DFT results

formula	space group	system	method	remark	result
alpha-Sb₂Te₃	-	N atom occupying a Te lattice site, 6c site, 3-fold coordinated by antimony, average site–Sb distance 3.00 Å	r2SCAN+rVV10	-	nitrogen Bader net charge at a total defect charge of -1 -1.45 e
zinc-blende GaSb	F-43m	N on Sb's site	r2SCAN+rVV10	this charge state isn't settled	nitrogen Bader net charge at a total defect charge of 0 -1.44 e